DFT results

Formula & Space group & Case & Functional & Result \\
\hline
TiSe$_2$O$_6$ & R3, no. 146 & Bi atom occupying a Ti lattice site, 1 in 4 & r2SCAN0 & calculated widest DOS gap near the Fermi level E$_F$ 2.629 eV; calculated electronic gap between occupied and empty levels 1.431 eV; net spin magnetic moment per cell 1 μ_B; largest atomic spin magnetic moment 0.138 μ_B \\
SrI2 & Pbca & - & hybrid DFT (HSE06) & calculated widest DOS gap near the Fermi level E$_F$ 4.878 eV; calculated electronic gap between occupied and empty levels 4.878 eV \\